| Compound | Space group | Functional | Harmonic mean of the directional hole effective masses [m_0] |
|---|---|---|---|
| Rb2InBiI6 | R3 | HSE06 | 0.190 |